First-principles data

LiTa4Os5 (C2/m) by r²SCAN → bulk modulus 283 GPa
Ba2MgNb4O9 (P4/mmm) by r²SCAN → bulk modulus 132 GPa
CsCuSiS3 (P2_1/c) by r²SCAN+rVV10 → bulk modulus 17 GPa
Ni3Ge2Si (P2_1/c) by r²SCAN → bulk modulus 159 GPa
CuMg15Ni16O32 (I4/mmm) by r²SCAN+U → bulk modulus 190 GPa
Li3SF (Pm-3m) by r²SCAN → bulk modulus 57 GPa
CuBe3AlO5 (P6_3mc) by r²SCAN+U → bulk modulus 207 GPa
MoB2O6 (P-1) by r²SCAN → bulk modulus 36 GPa
Hf2N2Te (P42/mmc) by r²SCAN → bulk modulus 124 GPa
Ac2Te2O7 (Fd-3m) by r²SCAN → bulk modulus 139 GPa
ScAlSe3 (Pnma) by r²SCAN → bulk modulus 33 GPa
Ca3Cu12NiO16 (Fmm2) by r²SCAN → bulk modulus 161 GPa